Computed values

Within r2SCAN, ErRu2Ge2 [I4/mmm] is found to have a reflectivity for light of wavelength 450 nm of 41 %, a reflectivity for light of wavelength 550 nm of 43 %, a reflectivity for light of wavelength 633 nm of 47 % and a reflectivity for light of wavelength 650 nm of 47 %. Cs2 F5 Fe1 [#123] was studied in r2SCAN+U, where its nearest-neighbour Fe–F distance equals 1.92 angstrom and its nearest-neighbour Cs–F distance equals 3.11 angstrom. Al9 Mg2 Sr1 [#166] was studied in r2SCAN, where its product of resistivity and electron mean free path along the least favourable axis equals 12.2 ×10⁻¹⁶ Ω m². C6H18Cl2N2O4 [#1] was studied in r2SCAN+rVV10, where its nearest-neighbour H–O distance equals 0.98 angstrom, its nearest-neighbour H–N distance equals 1.03 angstrom, its nearest-neighbour C–H distance equals 1.09 angstrom, its nearest-neighbour C–O distance equals 1.22 angstrom and its nearest-neighbour H–Cl distance equals 1.97 angstrom. Within r2SCAN, CoGeS [P21/c] is found to have a B/G ratio of 1.35, a speed of longitudinal sound waves of 6.59 km/s, a shear sound velocity of 4.02 km/s, an average sound speed v_avg of 4.44 km/s, a Debye characteristic temperature of 545 K and a minimum lattice thermal conductivity of 1.4 W/m·K. Within r2SCAN+rVV10, C8H14N2O2 [#2] is found to have a N 2p orbital occupancy per atom of 2.9 and a band center ε_2p − E_VBM of occupied N states of -5.50 eV. alluaudite-type NaMn3(HPO4)2(PO4) was studied in r2SCAN+U, where its Vzz(Na) equals -1.08 ×10²¹ V/m², its asymmetry parameter of the electric field gradient at Na equals 0.82, its absolute value of eQV_zz/h at the sodium nucleus equals 2.72 MHz, its highest pure quadrupole resonance frequency of sodium equals 1.50 MHz, its Vzz(H) equals 1.70 ×10²¹ V/m² and its asymmetry parameter of the electric field gradient at H equals 0.27. Ba2 Ca1 O6 Pd1 [#225] was studied in HSE06, where its maximum magnitude of the atomic-sphere moment μ(Pd) equals 0.46 Bohr magnetons and its maximum magnitude of the atomic-sphere moment μ(O) equals 0.29 Bohr magnetons.